Computed values

We ran r2SCAN+rVV10 on a niobium adatom on platinum (111) (remark: the program warned about an electronic state) and found that its distance to the nearest Pt atom (at the easiest hop's saddle) is 2.33 Å, its height above the clean surface's outermost atom (at the easiest hop's saddle) is 1.65 Å, its Bader charge (at the easiest hop's saddle) is 1.40 e and its magnitude of its Hirshfeld spin moment (at the easiest hop's saddle) is 0.00 μB.
We ran r2SCAN on Ge-site-doped SiGe (F-43m) with 7.3×10²⁰ V atoms per cm³ (3.12% of that sublattice) (ordered alloy, periodic array of neutral dopants, at the undoped r2SCAN lattice) (remark: the same calculation in HSE06 missed its lab check) and found that its change from spin-orbit coupling in the optical effective mass (undoped host with as many holes in rigid bands) is 8 %.
When Cr at the Al position (Cr_Al) in wurtzite aluminium nitride [P6₃mc] (charge -1, spin 2, about C3v symmetry, nucleus: N with 3 Al at 1.83 to 1.85 Å and 1 Cr at 2.07 Å, 2.07 Å from the atom with the most spin, mean of 3 alike) is calculated with HSE06, the principal ¹⁴N hyperfine value (smallest in size) is -0.08 MHz, the principal ¹⁴N hyperfine value (middle in size) is -0.16 MHz, the principal ¹⁴N hyperfine value (largest in size) is -1.22 MHz and the core-polarization part of the isotropic ¹⁴N hyperfine coupling is -0.17 MHz.
We ran r2SCAN + a Boltzmann size-effect model on alpha-tungsten monoboride [I4₁/amd] (averaged over orientations, single crystal with fully diffuse surfaces) (remark: not checked against measurements; its bulk resistivity comes from a calculation that missed its lab check) and found that its square-wire resistivity at 295 K (5 nm wide) is 36.6 μΩ cm, its square-wire resistivity at 295 K (10 nm wide) is 25.6 μΩ cm, its square-wire resistivity at 295 K (20 nm wide) is 20.0 μΩ cm and its square-wire resistivity at 295 K (50 nm wide) is 16.9 μΩ cm.
We ran r2SCAN + T-matrix and Boltzmann transport on H at the O position (H_O) in sapphire (aluminum(III) oxide) (charge -2, 1 unpaired electron, H relaxed off the site, like an interstitial beside a vacancy, no free-carrier scattering, 1e20 defects/cm³, averaged over directions) (remark: this method missed its lab check on dopants that give free carriers; the defect's scattering is probably a little low; leaves out scattering by the defect's spin or reorientation) and found that its reduction of the lattice thermal conductivity at 300 K is 36 % and its added thermal resistivity at 300 K is 14 m K/kW.
When the S-Si pair (S_O–Si_Hf) in monoclinic hafnium(IV) oxide [P2₁/c] (charge +1, spin 1/2, on the O site with 4 Hf at a mean 2.20 Å, about C1 symmetry, nucleus: O with 3 Hf at 2.04 to 2.14 Å, 5.04 Å from the atom with the most spin) is calculated with PBEsol on HSE06 geometries (remark: this charge is never the stable one), the isotropic ¹⁷O hyperfine coupling a is -2.87 MHz, the axial ¹⁷O hyperfine coupling b (A∥ = a + 2b) is -3.86 MHz, the quadrupole coupling eQVzz/h of ¹⁷O is 0.47 MHz and the net spin on the atom (in its Voronoi cell) is 0.024 electrons.
We ran rev-vdW-DF2 on CH₃CH₂C* on Al/Cu-terminated θ-CuAl₂(101) and found that its net Bader charge on the adsorbate is -1.53 e, its work function change on adsorption (one adsorbate per 1.41 nm²) is -0.14 eV and its highest harmonic wavenumber of the adsorbate is 3003 cm-1.
When a Zn atom (bonded to 4 O; 3.44 Å from the defect) at an O vacancy (charge 0; the missing O was bonded to 2 Ga and 1 Zn; nearest metals Zn at 1.5 Å, Ga at 1.8 Å, Ga at 2.1 Å, Zn at 3.1 Å and Zn at 3.3 Å) in amorphous In-Ga-Zn-O (In:Ga:Zn = 1:1:2) is calculated with HSE06 on r2SCAN geometries (remark: such values missed their lab check; a learned potential made the glass; includes a lasting rearrangement of the glass), the quadrupole coupling C_Q of ⁶⁷Zn is -11.8 MHz.
When trivalent Si center back-bonded to two Si atoms and one O atom near the Si(001)/HfO₂ interface (0.4 Å into the Si from interface 1, the upper (001) face of Si against HfO2, total charge 0, reaction: Si• + HCl → Si-Cl + H) is calculated with r2SCAN (remark: one path at one site in one model; the released atom ends up bonded, not free; a doubtful saddle; no saddle lies above both ends; more than one step, with one saddle converged; the path dips below its end; the products have a lower arrangement; not checked against measurements), the reverse barrier is 0.89 eV.
When the decomposition of surface-bound H₂ to 2 surface-bound hydrogen atoms on Ir(211) already carrying 9.1 O per nm² (1.09 nm² cell) is calculated with RPBE//rev-vdW-DF2 (remark: the layer has a lower arrangement that the search missed; the search may have missed a lower arrangement of the layer; the saddle is mainly another motion than the bond's breaking), the energy of the transition state relative to the gas-phase reactant is 0.39 eV.
When an In atom (bonded to 6 O at 2.11 to 2.35 Å) in amorphous In-Ga-Zn oxide (In:Ga:Zn = 3:2:1) (defect-free, quenched sample 6) is calculated with HSE06 on r2SCAN geometries (remark: such values missed their lab check, which had only other elements; a learned potential made the glass), the quadrupole coupling C_Q of ¹¹⁵In is -211 MHz.
When an In atom (neighbours O at 2.15, 2.15, 2.16, 2.26, 2.30 and 2.37 Å; nearest metal Ga at 3.04 Å; 3.56 Å from the defect) at interstitial H (charge +1; as a hydroxyl; nearest metals Ga at 2.4 Å, Ga at 2.4 Å, In at 2.8 Å, In at 2.9 Å and Ga at 3.0 Å) in amorphous oxide of In and Ga in the atomic ratio 1:1 is calculated with HSE06 on r2SCAN geometries (remark: such values missed their lab check, which had only other elements; a learned potential made the glass; includes a lasting rearrangement of the glass), the quadrupole coupling C_Q of ¹¹⁵In is 138 MHz and the field-gradient asymmetry η is 0.82.